Computed values

| Formula | Symmetry | Case | Theory | Work function [eV] |
|---|---|---|---|---|
| Ni2As | Fm-3m | (111)-oriented surface, t_film = 9.3 Å | SOGGA | 4.74 |
| NbVC | C2/m | (010)-oriented surface, t_film = 6.0 Å | DFT (r2SCAN) | 3.35 |
| Ta2Mo | I4/mmm | (110)-oriented surface, t_film = 6.8 Å | rMS-RPBEl | 4.57 |
| TiRuRhAl | F-43m | (110)-oriented surface, t_film = 6.4 Å | optB88-vdW | 4.74 |